At the r²SCAN level, MoCr₂Pt₉ (P4/mmm) shows a Mo 4d PDOS at E_F (states/eV/Mo atom) of 1.16, a Cr 3d PDOS at E_F (states/eV/Cr atom) of 1.41 and a Pt 5d PDOS at E_F (states/eV/Pt atom) of 0.87. At the r²SCAN level, YMgCuZn (F-43m) shows an Y 4d PDOS at E_F (states/eV/Y atom) of 0.99, a Cu 3d PDOS at E_F (states/eV/Cu atom) of 0.10 and a Zn 3d PDOS at E_F (states/eV/Zn atom) of 0.010. According to r²SCAN, La₃RhIn₃Ge₂ (P6̄2m) has a La 5d PDOS at E_F (states/eV/La atom) of 0.49, a La 4f PDOS at E_F (states/eV/La atom) of 0.058, a Rh 4d PDOS at E_F (states/eV/Rh atom) of 0.38, an In 5s PDOS at E_F (states/eV/In atom) of 0.056, an In 5p PDOS at E_F (states/eV/In atom) of 0.18 and a Ge 4s PDOS at E_F (states/eV/Ge atom) of 0.036. According to r²SCAN, Rh₂Ga₁₃ (P1̄) has a Rh 4d PDOS at E_F (states/eV/Rh atom) of 0.29, a Ga 4s PDOS at E_F (states/eV/Ga atom) of 0.060 and a Ga 4p PDOS at E_F (states/eV/Ga atom) of 0.15. According to r²SCAN, Ag₄Zn₂Al (Cmmm) has an Ag 4d PDOS at E_F (states/eV/Ag atom) of 0.055, a Zn 3d PDOS at E_F (states/eV/Zn atom) of 0.008 and an Al 3p PDOS at E_F (states/eV/Al atom) of 0.67. According to r²SCAN, C15 LaOs₂ (Fd3̄m) has a La 5d PDOS at E_F (states/eV/La atom) of 0.26, a La 4f PDOS at E_F (states/eV/La atom) of 0.11 and an Os 5d PDOS at E_F (states/eV/Os atom) of 1.33. According to r²SCAN, BaAg₈Zn₄ (I4/mmm) has a Ba 5d PDOS at E_F (states/eV/Ba atom) of 0.99, an Ag 4d PDOS at E_F (states/eV/Ag atom) of 0.047 and a Zn 3d PDOS at E_F (states/eV/Zn atom) of 0.007. According to r²SCAN, DyPdGa (Pnma) has a Dy 5d PDOS at E_F (states/eV/Dy atom) of 0.61, a Pd 4d PDOS at E_F (states/eV/Pd atom) of 0.18, a Ga 4s PDOS at E_F (states/eV/Ga atom) of 0.042 and a Ga 4p PDOS at E_F (states/eV/Ga atom) of 0.64. At the r2SCAN+rVV10 level, Ba₃Pa₂PuAs₆ (C2/m) shows a Ba 5d PDOS at E_F (states/eV/Ba atom) of 0.51, a Pa 6d PDOS at E_F (states/eV/Pa atom) of 0.34, a Pa 5f PDOS at E_F (states/eV/Pa atom) of 1.89, a Pu 6d PDOS at E_F (states/eV/Pu atom) of 0.46, a Pu 5f PDOS at E_F (states/eV/Pu atom) of 1.08 and an As 4s PDOS at E_F (states/eV/As atom) of 0.001. At the r²SCAN level, NbZnGa₂ (I4̄m2) shows a Nb 4d PDOS at E_F (states/eV/Nb atom) of 0.82, a Zn 3d PDOS at E_F (states/eV/Zn atom) of 0.017, a Ga 4s PDOS at E_F (states/eV/Ga atom) of 0.012 and a Ga 4p PDOS at E_F (states/eV/Ga atom) of 0.15. According to r²SCAN, Cu4Au5In (P4/mmm) has a Cu 3d PDOS at E_F (states/eV/Cu atom) of 0.11, an Au 5d PDOS at E_F (states/eV/Au atom) of 0.078, an In 5s PDOS at E_F (states/eV/In atom) of 0.16 and an In 5p PDOS at E_F (states/eV/In atom) of 0.28. According to r²SCAN, YMg2Pd4Sn (R-3m) has an Y 4d PDOS at E_F (states/eV/Y atom) of 0.49, a Pd 4d PDOS at E_F (states/eV/Pd atom) of 0.13, a Sn 5s PDOS at E_F (states/eV/Sn atom) of 0.058 and a Sn 5p PDOS at E_F (states/eV/Sn atom) of 0.33. According to r²SCAN, ScRhAu₂ (I4̄m2) has a Sc 3d PDOS at E_F (states/eV/Sc atom) of 0.44, a Rh 4d PDOS at E_F (states/eV/Rh atom) of 0.54 and an Au 5d PDOS at E_F (states/eV/Au atom) of 0.070. According to r²SCAN, Sc₃Pd₄Ag (R3̄m) has a Sc 3d PDOS at E_F (states/eV/Sc atom) of 0.88, a Pd 4d PDOS at E_F (states/eV/Pd atom) of 0.18 and an Ag 4d PDOS at E_F (states/eV/Ag atom) of 0.065. At the r²SCAN level, C40 VGe₂ (P6₄22) shows a V 3d PDOS at E_F (states/eV/V atom) of 0.98, a Ge 4s PDOS at E_F (states/eV/Ge atom) of 0.010 and a Ge 4p PDOS at E_F (states/eV/Ge atom) of 0.058. At the r²SCAN level, Y2Pt4Zn5 (Fmmm) shows an Y 4d PDOS at E_F (states/eV/Y atom) of 0.76, a Pt 5d PDOS at E_F (states/eV/Pt atom) of 0.13 and a Zn 3d PDOS at E_F (states/eV/Zn atom) of 0.009.